Calculations on ordered Ge0.5Si0.5O2 in P3121, trigonal with GW (G₀W₀@r²SCAN) yield a calculated energy gap of 8.19 eV.
With HSE06, we obtain for CsPrS2 in R-3m, rhombohedral (remark: 4f levels left out) a calculated energy gap of 3.01 eV.